Calculated properties

[PBEsol on r2SCAN+rVV10 geometries] free-standing (101) slab of polar orthorhombic (Pca21) HfO₂ with 8 cation layers, polar axis c, with 1 × (3 O replaced by 2 N) on each face per 36 Å² cell, faces named by its polarization as cut (remark: not checked against measurements): ΔE_bulk of the parent phase relative to the m-phase (P21/c) = 60.0 meV per cation
[one-shot HSE06 on r2SCAN+rVV10 orbitals and geometries] free-standing (011) slab of polar orthorhombic (Pca21) ZrO₂ with 8 cation layers, polar axis: c, adsorbed HF: 1 per face, cell area: 38 Å² (remark: not checked against measurements): ΔE_bulk of the parent phase relative to the m-phase (P21/c) = 62.4 meV per cation
[LDA on r2SCAN+rVV10 geometries] free-standing (001) slab of polar orthorhombic (Pca21) Hf₀.₅Zr₀.₅O₂ with 6 cation layers, polar axis c, Hf and Zr in alternate planes, with 1 × (3 O replaced by 2 N) on each face per 26 Å² cell, faces named by its polarization as cut (remark: not checked against measurements): ΔE_bulk of the parent phase relative to the m-phase (P21/c) = 43.9 meV per cation